Crystal	Space group	Case	Method	Remark	(+1/0) level relative to the valence band maximum [eV]	(+1/0) level's depth below the conduction band minimum [eV]	(0/-1) level relative to the valence band maximum [eV]	(0/-1) level's depth below the conduction band minimum [eV]
monoclinic Zn₂Ge₂AsP₃	C2	Er_Zn	HSE	4f levels left out	1.64	0.16	1.77	0.03